Calculated properties

C12H12ErNaO12 (C2221) | HSE06 hybrid DFT (remark: 4f levels left out) | calculated VBM–CBM gap 3.76 eV
CuSnP (P-6m2) | r2SCAN meta-GGA | calculated VBM–CBM gap 0.00 eV
YGeSe (I4/mmm) | r2SCAN meta-GGA | calculated VBM–CBM gap 0.00 eV
CrNbSe4 (P-6m2) | r²SCAN+rVV10 | calculated VBM–CBM gap 0.00 eV
TlCuGaF6 (C2) | r²SCAN+U | calculated VBM–CBM gap 2.60 eV
SrNiIn3 (I4mm) | r2SCAN meta-GGA | calculated VBM–CBM gap 0.00 eV
Li2AgBi (F-43m) | HSE06 hybrid DFT | calculated VBM–CBM gap 0.00 eV
C7H5Cl2NS (P21/c) | HSE06 hybrid DFT | calculated VBM–CBM gap 3.79 eV